a (110)-oriented InNbO4 surface in #12 (11.1-Å-thick slab) was studied in DFT-PBEsol, where its CBM depth below vacuum equals 3.72 eV.
Within BEEF-vdW, the (100) surface of ThCuPO in P4/nmm (7.7 Å film) is found to have a CBM depth below vacuum of 3.38 eV.
a (110)-oriented ordered HgS0.5Se0.5 surface in #122 (10.6-Å-thick slab) was studied in TASK, where its CBM depth below vacuum equals 4.56 eV.
a (11-20)-oriented KCuTe surface in #194 (4.4-Å-thick slab) was studied in DFT-r2SCAN, where its CBM depth below vacuum equals 1.74 eV.